Calculated properties

[PET-OMat-S (machine-learned potential)] ordered Cd₀.₅Zn₀.₅S₀.₂₅Te₀.₇₅ (Pm): formation energy = -0.45 eV/atom
[optB86b-vdW] Mg2HgO3 (C2/c) (remark: doubtful: it includes the strain energy of another functional's geometry): formation energy = -1.98 eV/atom